Simulation summary

monoclinic Ba1 Cl1 H1 S1 (C2/m, #12) by vdW-DF-cx → crystallographic density D_x 3.15 g/cm^3, energy above the convex hull of competing phases 71 meV per atom